Computed values

(112̄1)-oriented LiEu₄(CN₂)₃I₃ surface in P6₃/mmc, N termination above I, Eu, N, LiC₂ (out of LiC₃), N, Eu, I, N and Eu₂I, from the bulk band edges
functional: r²SCAN
conduction band minimum below the vacuum level: 2.28 eV

(100)-oriented rock-salt MnSe surface, MnSe termination above MnSe, from the bulk band edges
functional: r²SCAN
conduction band minimum below the vacuum level: 3.29 eV

(110)-oriented LaAuSe₂ surface in Pbcm, Se termination above La, from the bulk band edges
functional: HSE
conduction band minimum below the vacuum level: 3.41 eV

(100)-oriented ZnSiO₃ surface in Ibam, half a plane of Zn termination above 2 O, from the bulk band edges
functional: HSE
conduction band minimum below the vacuum level: 2.03 eV

La₂O₂(SO₄) in C2/c, (310)-oriented surface, O termination above 4 O, from the bulk band edges
functional: r²SCAN
conduction band minimum below the vacuum level: 1.42 eV

(100)-oriented BS₂ surface in P2₁/c, S termination above 2 S, from the bulk band edges
functional: HSE
conduction band minimum below the vacuum level: 3.16 eV

(010)-oriented Ba₂AlS₄ surface in P1̄, Ba termination above Ba and 3 S, from the bulk band edges
functional: HSE
conduction band minimum below the vacuum level: 2.00 eV

(010)-oriented Sr₆Fe(CN₂)₂N₃ surface in P2₁2₁2, half a plane of N termination above C, N, Sr, Sr, SrN, FeN, SrN, Sr, Sr, N, C, 2 N and C, from the bulk band edges
functional: r²SCAN
conduction band minimum below the vacuum level: 1.62 eV

(112̄0)-oriented YBi₂ScO₆ surface in R3, O termination above O and O, from the bulk band edges
functional: r²SCAN
conduction band minimum below the vacuum level: 2.91 eV

HgCd3Se4 in P-43m, (110) surface, ending in Cd2Se2 over HgCdSe2, from the bulk band edges
functional: HSE
conduction band minimum below the vacuum level: 5.02 eV

(001)-oriented MnTiVSe₂S₂ surface in Cm, Se termination above V, from the bulk band edges
functional: r²SCAN
conduction band minimum below the vacuum level: 5.12 eV

(101)-oriented CaV₃O₈ surface in C2/m, O termination above O and 2 O, from the bulk band edges
functional: HSE
conduction band minimum below the vacuum level: 5.43 eV

(010)-oriented Sc₂ZrMoO₈ surface in Cmmm, 2 O termination above Sc₂ZrMoO₄, from the bulk band edges
functional: r²SCAN
conduction band minimum below the vacuum level: 5.20 eV

(001)-oriented Sr₂PtHfO₆ surface in P2₁/c, Sr₂O₂ termination above 2 O, from the bulk band edges
functional: r²SCAN
conduction band minimum below the vacuum level: 1.07 eV

NaAlH4 in I41/a, (112) surface, ending in H over H, from the bulk band edges
functional: r²SCAN
conduction band minimum below the vacuum level: 1.76 eV

AgMg2InSe4 in Cm, (001) surface, ending in Mg over Se, from the bulk band edges
functional: r2SCAN+rVV10
conduction band minimum below the vacuum level: 4.34 eV

(112̄3)-oriented huntite-type TbFe₃(BO₃)₄ surface, O termination above 2 O, from the bulk band edges
functional: r2SCAN+U
remark: 4f levels left out
conduction band minimum below the vacuum level: 4.32 eV

(101̄0)-oriented Ca₃Al₃SbSi₂O₁₄ surface in P321, O termination above Ca, from the bulk band edges
functional: HSE
conduction band minimum below the vacuum level: 2.86 eV

BaMg2F6 in P4/mmm, (101) surface, ending in half a plane of F over F and MgF, from the bulk band edges
functional: HSE
conduction band minimum below the vacuum level: 0.30 eV

(001)-oriented Y₂VO₅ surface in C2/c, YO termination above O, from the bulk band edges
functional: r2SCAN+U
conduction band minimum below the vacuum level: 2.43 eV

CsSi(P2O7)F in P21, (10-1) surface, ending in F over Si, O and CsO2, from the bulk band edges
functional: HSE
conduction band minimum below the vacuum level: 1.13 eV

(001)-oriented SrV₃O₇ surface in Pmmn, Sr termination above 2 O, O and 2 V, from the bulk band edges
functional: HSE
conduction band minimum below the vacuum level: 0.47 eV

Sr2RuO5 in Pnma, (001) surface, ending in Sr over O, from the bulk band edges
functional: r²SCAN
conduction band minimum below the vacuum level: 3.20 eV

(100)-oriented A-site-ordered perovskite LaCu₃Fe₄O₁₂ surface, half a plane of Fe termination above 2 O, from the bulk band edges
functional: r2SCAN+U
conduction band minimum below the vacuum level: 5.48 eV

(011)-oriented SrSnO₃ surface in Imma, O termination above Sn, from the bulk band edges
functional: HSE
conduction band minimum below the vacuum level: 5.07 eV

Na2TiF6 in P321, (11-20) surface, ending in 2 Na over 2 F, from the bulk band edges
functional: HSE
conduction band minimum below the vacuum level: 2.81 eV

(110)-oriented delta-GeS₂ surface, half a plane of S termination above GeS, from the bulk band edges
functional: HSE
conduction band minimum below the vacuum level: 3.87 eV

(101̄)-oriented CsVF₄ surface in P2/c, Cs₂F₂ termination above 3 F, from the bulk band edges
functional: r2SCAN+U
conduction band minimum below the vacuum level: 1.96 eV

(100)-oriented Al₃O₃N surface in Pnma, half a plane of AlON termination above Al₂O₂, AlON and Al₂O₂, from the bulk band edges
functional: r²SCAN
conduction band minimum below the vacuum level: 2.31 eV

BaAg2GeSeS3 in P1, (11-1) surface, ending in Ag over SeS, from the bulk band edges
functional: HSE
conduction band minimum below the vacuum level: 3.53 eV

(011)-oriented GaIrS surface in Pmn2₁, S termination above Ir, from the bulk band edges
functional: HSE
conduction band minimum below the vacuum level: 4.48 eV

(101̄4)-oriented ZnMn₃O₇ surface in R3̄, half a plane of O termination above O, half a plane of Zn, Mn, half a plane of O and Mn, from the bulk band edges
functional: r2SCAN+U
conduction band minimum below the vacuum level: 4.96 eV